complexation equilibrium [Ca(H2O)8]²⁺ + HPO4²⁻ ⇌ [Ca(HPO4)(H2O)7] + H2O in water, ligand, in any protonation state: phosphate | PBE0-D3(BJ)/SMD//B3LYP-D4 with 12 explicit outer waters (remark: the same calculation in ωB97M-V/SMD missed its lab check; the method's mean absolute error on like measurements is 2.2 log units) | log10 of the binding constant at 25 °C 6.1
complex formation in water (C4H2O4²⁻ + [Ru(H2O)6]³⁺ ⇌ [Ru(C4H3O4)(OH)(H2O)4]⁺ + H2O), ligand, in any protonation state: maleate | r2SCAN-D4/SMD//B3LYP-D4 with 12 explicit outer waters (remark: the same calculation in ωB97M-V/SMD missed its lab check; the method's mean absolute error on like measurements is 1.9 log units) | log10 of the binding constant at 25 °C 7.4
complexation reaction [Ga(H2O)6]³⁺ + C2H2O2S²⁻ = [Ga(C2H2O2S)(H2O)4]⁺ + 2 H2O in water, ligand, in any protonation state: thioglycolate | ωB97M-V/SMD//B3LYP-D4 with 12 explicit outer waters (remark: this method missed its lab check; the method's mean absolute error on like measurements is 1.8 log units) | log10 of the binding constant at 25 °C 14.4 | standard Gibbs energy of reaction at 25 °C -82.3 kJ/mol
the aqueous equilibrium [Ru(H2O)6]³⁺ + C6H5O⁻ ⇌ [Ru(C6H5O)(H2O)5]²⁺ + H2O, ligand, in any protonation state: phenolate | ωB97M-V/SMD//B3LYP-D4 with 12 explicit outer waters (remark: this method missed its lab check; the method's mean absolute error on like measurements is 1.8 log units) | log10 of the binding constant at 25 °C 10.6 | standard Gibbs energy of reaction at 25 °C -60.4 kJ/mol
aqueous equilibrium [HfCl(H2O)7]³⁺ + Cl⁻ ⇌ [HfCl2(H2O)5]²⁺ + 2 H2O | ωB97M-V/SMD//B3LYP-D4 with 12 explicit outer waters plus a DLPNO-CCSD(T) correction found without them (remark: the same calculation in ωB97M-V/SMD missed its lab check; the method's mean absolute error on like measurements is 2.3 log units) | log10 of the binding constant at 25 °C 3.5
reaction of [Co(H2O)6]³⁺ with C3H4N2 in water to yield [Co(C3H4N2)(H2O)5]³⁺ and H2O, ligand, in any protonation state: pyrazole | ωB97M-V/SMD//B3LYP-D4 with no outer waters (remark: this method missed its lab check; the method's mean absolute error on like measurements is 8.1 log units) | log10 of the binding constant at 25 °C 7.2 | standard Gibbs energy of reaction at 25 °C -41.2 kJ/mol
complex formation in water (C6H4NO2⁻ + [In(H2O)6]³⁺ ⇌ [In(C6H4NO2)(H2O)4]²⁺ + 2 H2O), ligand, in any protonation state: picolinate | r2SCAN-D4/SMD//B3LYP-D4 with no outer waters (remark: the same calculation in ωB97M-V/SMD missed its lab check; the method's mean absolute error on like measurements is 8.8 log units) | log10 of the binding constant at 25 °C 17.3
reaction [Al(H2O)6]³⁺ + NO3⁻ ⇌ [Al(NO3)(H2O)5]²⁺ + H2O in aqueous solution, ligand, in any protonation state: nitrate | LC-ωPBE-D3(BJ)/SMD//B3LYP-D4 with no outer waters (remark: the same calculation in ωB97M-V/SMD missed its lab check; the method's mean absolute error on like measurements is 8.8 log units) | log10 of the binding constant at 25 °C 2.0
complexation equilibrium [Bi(H2O2)(OH)(H2O)4]²⁺ + HO2⁻ ⇌ [Bi(HO2)2(H2O)4]⁺ + H2O in water, ligand, in any protonation state: peroxide | PBE0-D3(BJ)/SMD//B3LYP-D4 with no outer waters (remark: the same calculation in ωB97M-V/SMD missed its lab check; the method's mean absolute error on like measurements is 8.8 log units) | log10 of the binding constant at 25 °C 17.9
complexation equilibrium [Ni(H2O)6]²⁺ + C2F3O2⁻ ⇌ [Ni(C2F3O2)(H2O)5]⁺ + H2O in water, ligand, in any protonation state: trifluoroacetate | PBE0-D3(BJ)/SMD//B3LYP-D4 with no outer waters (remark: the same calculation in ωB97M-V/SMD missed its lab check; the method's mean absolute error on like measurements is 8.8 log units) | log10 of the binding constant at 25 °C 3.8
the aqueous equilibrium [Ni(H2O)6]²⁺ + C3H2O4²⁻ ⇌ [Ni(C3H2O4)(H2O)4] + 2 H2O, ligand, in any protonation state: malonate | r2SCAN-D4/SMD//B3LYP-D4 with 12 explicit outer waters (remark: the same calculation in ωB97M-V/SMD missed its lab check; the method's mean absolute error on like measurements is 1.9 log units) | log10 of the binding constant at 25 °C 7.4
the aqueous equilibrium [Ga(H2O)6]³⁺ + NH2OH ⇌ [Ga(NH2OH)(H2O)5]³⁺ + H2O, ligand, in any protonation state: hydroxylamine | DLPNO-CCSD(T)/CBS//B3LYP-D4 plus ωB97M-V/SMD solvation with no outer waters (remark: the same calculation in ωB97M-V/SMD missed its lab check; the method's mean absolute error on like measurements is 9.5 log units) | log10 of the binding constant at 25 °C 5.9